Calculated properties

[HSE06 on r2SCAN+rVV10 geometries] polar orthorhombic (Pca21) HfO2 with Ti on 12.5% of the cation sites, clamped to the polar phase's (001) plane at -2% biaxial strain, in its own lowest orientation, one quasi-random Hf28Ti4O64 cell (remark: not checked against measurements): calculated band gap (counting any defect levels) = 4.61 eV
[HSE06 on r2SCAN+rVV10 geometries] Hf0.5Zr0.5O2:Ba (Pca2₁, 3.12% cation-site substitution, 1.56% of O sites vacant for charge balance), (001) film at +3% biaxial strain, one quasi-random Zr16Hf15BaO63 cell, lowest unconstrained path found for polarization reversal in 32 formula units: calculated band gap (at the transition state) = 5.24 eV
[HSE06 on r2SCAN+rVV10 geometries] AlN (wurtzite), Y content 33.3% of cation sites, (0001) film at -3% biaxial strain, one quasi-random Al32Y16N48 cell, uniform polarization reversal through the layered hexagonal structure: calculated band gap (at the transition state) = 2.61 eV
[HSE06 on r2SCAN+rVV10 geometries] polar orthorhombic (Pca21) ZrO2 with In on 6.25% of the cation sites and compensating vacancies on 1.56% of the O sites, (111) film at 0% biaxial strain, one quasi-random Zr30In2O63 cell, lowest unconstrained path found for polarization reversal in 32 formula units: calculated band gap (at the transition state) = 5.02 eV
[HSE06 on r2SCAN+rVV10 geometries] ZrO2:(Sc,Cl) in the polar Pca2₁ phase, 6.25% cation-site Sc and 3.12% anion-site Cl, stress-free, one quasi-random Zr30Sc2O62Cl2 cell, lowest unconstrained path found for polarization reversal in 32 formula units: calculated band gap (at the transition state) = 5.30 eV
[HSE06 on r2SCAN+rVV10 geometries] vacuum-separated ZrO2 (001) slab containing 2 cation planes and constructed from the antipolar orthorhombic structure (space group Pbca), indexed on a 10.1 × 5.3 × 5.1 Å cell, bare (remark: not checked against measurements; the film left that phase as it relaxed, and what it became depends on the search; the k-mesh can miss a band edge): calculated band gap (counting any surface states) = 6.08 eV
[r2SCAN+rVV10] monoclinic P21/c HfO2 co-doped with Ba (6.25%) and Ta (12.5%) on the cation sublattice, stress-free, one quasi-random Hf26Ta4Ba2O64 cell (remark: not checked against measurements): calculated band gap (counting any defect levels) = 3.81 eV
[HSE06 hybrid DFT] Y,H-codoped monoclinic ZrO2 (P21/c) with Y on 6.25% of cation sites and H on 3.12% of anion sites, stress-free, one quasi-random Zr30Y2O62H2 cell (remark: not checked against measurements): calculated band gap (counting any defect levels) = 5.44 eV
[HSE06 on r2SCAN+rVV10 geometries] rock salt Zn0.67Mg0.33O with Sc on 4.17% of the cation sites and compensating vacancies on 2.08% of the cation sites, stress-free, one quasi-random Zn29Mg16Sc2O48 cell (remark: this method missed its lab check): calculated band gap (counting any defect levels) = 3.64 eV
[r2SCAN+rVV10] (Ca, Nb):HfO2, antipolar orthorhombic Pbca, Ca/(all cations) = 3.12%, Nb/(all cations) = 6.25%, stress-free, one quasi-random Hf29Nb2CaO64 cell (remark: not checked against measurements): calculated band gap (counting any defect levels) = 3.57 eV
[HSE06 on r2SCAN+rVV10 geometries] monoclinic (P21/c) HfO2 with Al on 6.25% of the cation sites and Mo on 3.12% of the cation sites, stress-free, one quasi-random Hf29Al2MoO64 cell (remark: not checked against measurements): calculated band gap (counting any defect levels) = 3.03 eV
[GGA-PBEsol] Hf0.5Zr0.5O2:Ag (Pca2₁, 6.25% cation-site substitution, 4.69% of O sites vacant for charge balance), stress-free, one quasi-random Hf15Zr15Ag2O61 cell (remark: not checked against measurements): calculated band gap (counting any defect levels) = 2.41 eV
[HSE06 on r2SCAN+rVV10 geometries] polar orthorhombic (Pca21) HfO2 with Ce on 12.5% of the cation sites, (001) film at 0% biaxial strain, one quasi-random Hf28Ce4O64 cell, uniform polarization reversal with the polar and spacer layers swapping roles: calculated band gap (at the transition state) = 4.09 eV
[HSE06 on r2SCAN+rVV10 geometries] polar orthorhombic (Pca21) HfO2 with Y on 12.5% of the cation sites and compensating vacancies on 3.12% of the O sites, with the dopants clustered on neighbouring sites, stress-free, Hf28Y4O62 cell (remark: not checked against measurements): calculated band gap (counting any defect levels) = 5.62 eV
[HSE06 on r2SCAN+rVV10 geometries] ZrO2 (polar orthorhombic, No. 29) doped with Si and Ti on 3.12% and 3.12% of the cation sites respectively, stress-free, one quasi-random Zr30SiTiO64 cell, uniform polarization reversal through the tetragonal structure (remark: the polar phase is strongly distorted): calculated band gap (at the transition state) = 4.87 eV
[HSE06 on r2SCAN+rVV10 geometries] polar orthorhombic (Pca21) Hf0.75Zr0.25O2 with Gd on 12.5% of the cation sites and compensating vacancies on 3.12% of the O sites, stress-free, one quasi-random Hf21Zr7Gd4O62 cell, uniform polarization reversal with the polar and spacer layers swapping roles (remark: 4f levels left out): calculated band gap (at the transition state) = 5.33 eV
[HSE06 on r2SCAN+rVV10 geometries] Mg-W co-doped h-BN-like GaN (37.5% Mg, 12.5% W of cation sites), constrained to be planar, stress-free, one quasi-random Ga24Mg18W6N48 cell (remark: this method missed its lab check; an electronic state is unsure): calculated band gap (counting any defect levels) = 0.79 eV
[DFT-LDA] BaTiO3 (perovskite) with 2 K_Ba and 1 O-site vacancy per 8 f.u., lowest arrangement found, stress-free, space group Cm (remark: not checked against measurements): calculated band gap = 2.07 eV
[HSE06 on r2SCAN+rVV10 geometries] scandium and tungsten co-doped tetragonal-phase ZrO2 (P42/nmc), at 6.25% and 3.12% of cation sites, respectively, stress-free, one quasi-random Zr29Sc2WO64 cell (remark: not checked against measurements): calculated band gap (counting any defect levels) = 4.34 eV
[HSE06 on r2SCAN+rVV10 geometries] polar orthorhombic (Pca21) Hf0.5Zr0.5O2 with Sn on 6.25% of the cation sites, (001) film at 0% biaxial strain, one quasi-random Hf15Zr15Sn2O64 cell, lowest unconstrained path found for polarization reversal in 32 formula units: calculated band gap (at the transition state) = 5.39 eV